Computed values

HSE06@PBE gives a 2D form of ZnGeBr$_{6}$ in R3 (1 layer thick) a conduction band minimum below the vacuum level of 5.27 eV.
PBEsol+D3 gives the (100) surface of AlB2N3 in I-4m2 (4.1 Å film) a conduction band minimum below the vacuum level of 5.31 eV.
DFT (PBEsol) gives the InYTeSe (11$\bar{2}$0) surface in R3m (slab thickness = 8.4 Å) a conduction band minimum below the vacuum level of 3.33 eV.
HSE06@PBE predicts that a 2D form of β-GaS in P6$_{3}$/mmc (layer count 3) has a conduction band minimum below the vacuum level of 3.74 eV.
HSE06@PBE predicts that the AuAg$_{3}$S$_{2}$ (0001) surface in R32 (slab thickness = 11.0 Å) has a conduction band minimum below the vacuum level of 4.54 eV.
HSE06@PBE predicts that the PtNa$_{2}$O$_{2}$ (010) surface in Immm (slab thickness = 4.6 Å) (remark: doubtful: the step to a band edge, which was taken from another method's bands, may not hold here) has a conduction band minimum below the vacuum level of 2.33 eV.
DFT (PBE) predicts that the (010) surface of Sb2SSeTe in P21/m (6.1 Å film) (remark: doubtful: the cell's symmetry or starting geometry may have kept it from a lower structure) has a conduction band minimum below the vacuum level of 4.54 eV.
DFT-LDA predicts that a sheet of MoSeTe in R3m (3 layers) (remark: doubtful) has a conduction band minimum below the vacuum level of 5.46 eV.
DFT-LDA gives the AlBAsSb (11$\bar{2}$0) surface in R3m (slab thickness = 7.8 Å) a conduction band minimum below the vacuum level of 4.52 eV.
DFT (PBE) predicts that a sheet of ZrSnS4 has a conduction band minimum below the vacuum level of 6.28 eV.
DFT (r2SCAN) gives the (0001) surface of alpha-quartz GeO2 in P3221 (5.7 Å film) a conduction band minimum below the vacuum level of 5.92 eV.
In the lab, ZrO2 (phase not stated) shows an electron affinity of 2.07 eV. vdW-DF-cx predicts that the monoclinic ZrO$_{2}$ (010) surface in P2$_{1}$/c (slab thickness = 10.5 Å) has a conduction band minimum below the vacuum level of 1.23 eV.
PBE+D3(BJ) predicts that a 2D form of ordered InSe$_{0.5}$S$_{0.5}$ in P3m1 (layer count 4) (remark: doubtful) has a conduction band minimum below the vacuum level of 5.19 eV.
LAK predicts that a 2D form of CdI2-type HfSe$_{2}$ (1 layer thick) has a conduction band minimum below the vacuum level of 4.81 eV.
DFT (PBEsol) gives the TiGeO$_{4}$ (010) surface in Cmmm (slab thickness = 6.4 Å) a conduction band minimum below the vacuum level of 6.06 eV.
PBE+D3(BJ) predicts that a sheet of CuTe2Cl in P21/c (1 layer) has a conduction band minimum below the vacuum level of 4.16 eV.
PBE0@PBE gives the 4H-SiC (10$\bar{1}$0) surface (5.4 Å film with H-terminated surfaces) a conduction band minimum below the vacuum level of 1.21 eV.
DFT (r2SCAN) predicts that the WLa$_{2}$O$_{6}$ (11$\bar{2}$0) surface in R$\bar{3}$ (slab thickness = 12.8 Å) has a conduction band minimum below the vacuum level of 2.74 eV.
HSE06@PBE gives the BSbO$_{4}$ (110) surface in I4$_{1}$/amd (slab thickness = 6.7 Å) a conduction band minimum below the vacuum level of 6.15 eV.
HSE03 gives a 2D form of GeSe a conduction band minimum below the vacuum level of 3.30 eV.
PBE+D3 gives the ZnGaInO$_{4}$ (11$\bar{2}$0) surface in R3m (slab thickness = 8.4 Å) a conduction band minimum below the vacuum level of 4.70 eV.
DFT (r2SCAN) predicts that a 2D form of ordered Bi$_{2}$Te$_{0.5}$S$_{2.5}$ has a conduction band minimum below the vacuum level of 5.22 eV.
TPSS predicts that the CdSb (010) surface in Pbca (slab thickness = 8.3 Å) has a conduction band minimum below the vacuum level of 3.73 eV.
hybrid DFT (HSE06) gives a slab model of the (11$\bar{2}$0) surface of ordered Mg$_{0.5}$Zn$_{0.5}$Se (film thickness ~8 Å, {110}-oriented with respect to the parent cubic axes) a conduction band minimum below the vacuum level of 3.29 eV.
DFT-LDA predicts that the (11-20) surface of Sn3Ge in P3m1 (9.1 Å film, hydrogen-capped) has a conduction band minimum below the vacuum level of 4.29 eV.
r2SCAN+rVV10 gives a sheet of WSSe in Imm2 (2 layers) a conduction band minimum below the vacuum level of 3.88 eV.
DFT-LDA predicts that a 2D form of SnHfSe$_{4}$ in C2/m (1 layer thick) has a conduction band minimum below the vacuum level of 5.46 eV.
DFT (r2SCAN) predicts that a 2D form of HfSSe in C2/m (layer count 2) has a conduction band minimum below the vacuum level of 5.18 eV.
DFT-LDA predicts that the Li$_{4}$SrCTe (11$\bar{2}$0) surface in R3m (slab thickness = 6.4 Å) (remark: doubtful: the cells may differ in a second way, such as a distortion that only some of them made, so their differences needn't come from the stated change) has a conduction band minimum below the vacuum level of 2.40 eV.
WC gives the ordered Ga$_{0.25}$Al$_{0.75}$P$_{0.25}$As$_{0.75}$ (010) surface in Cm (slab thickness = 4.0 Å) a conduction band minimum below the vacuum level of 3.80 eV.
HSE06@PBE gives the (11-20) surface of CuPt-ordered GaAlAs2 in R3m (12.1 Å film) a conduction band minimum below the vacuum level of 3.94 eV.
DFT (PBEsol) gives the ordered Ga$_{0.5}$Al$_{0.5}$Sb (100) surface in P$\bar{4}$m2 (slab thickness = 15.2 Å) a conduction band minimum below the vacuum level of 4.23 eV.